DFT results

Br2HK in R-3m, -2.4% axial strain in the [1-100] direction / TPSSh / average volume per atom 38.3 Å³ per atom